Computed values

a free-standing (001) film of 6 cation layers cut from polar orthorhombic (Pca21) Hf0.5Zr0.5O2, polar axis c, Hf and Zr in alternate planes, with 3 H2O taken up on each face per 26 Å² cell, faces named by its polarization as cut; r2SCAN+rVV10 (remark: not checked against measurements; the film left that phase as it relaxed, and what it became depends on the search; some molecules are loosely bound and turn easily; sensitive to the arrangement of H; the k-mesh can miss a band edge); IE (positive polar face): 6.24 eV; IP (P⁻ surface): 5.94 eV; χ (P⁺ surface): 1.33 eV; electron affinity χ of the negatively poled surface: 1.03 eV; calculated VBM–CBM gap (counting any surface states): 4.9 eV
slab model of the orthorhombic Pca21 ZrO2 (001) surface (free-standing, 6 cation layers), polar axis: c, cell area: 27 Å², adsorbed H2O: 4 per face, H⁺ moved from positive to negative face: 1; r2SCAN+rVV10 (remark: not checked against measurements; some molecules are loosely bound and turn easily; sensitive to the arrangement of H; the k-mesh can miss a band edge); IE (positive polar face): 6.58 eV; IP (P⁻ surface): 6.80 eV; χ (P⁺ surface): 2.15 eV; electron affinity χ of the negatively poled surface: 2.37 eV; calculated VBM–CBM gap (counting any surface states): 4.4 eV
free-standing (110) slab of monoclinic (P21/c) HfO2 with 6 cation layers, without adsorbed species; r2SCAN+rVV10 (remark: not checked against measurements; the k-mesh can miss a band edge); VBM depth below the mean vacuum level of the two faces: 6.12 eV; electron affinity E_vac − E_C (avg. of both sides): 1.80 eV; calculated VBM–CBM gap (counting any surface states): 4.3 eV
a free-standing (001) film of 6 cation layers cut from monoclinic (P21/c) HfO2, 2×1 cell, bare, doped with 2 La for Hf and 1 O vacancy per 53 Å² cell, dopants in the outermost cation layer; one-shot HSE06 on r2SCAN+rVV10 orbitals and geometries (remark: not checked against measurements; includes a lasting rearrangement of the host; the k-mesh can miss a band edge); ionization potential (IP) at the face nearest the dopants: 6.35 eV; ionization potential on the side away from the dopants: 8.16 eV; depth of the conduction band minimum below the vacuum level of the face near the dopants: 1.27 eV; EA (far face): 3.09 eV; calculated VBM–CBM gap (counting any surface states): 5.1 eV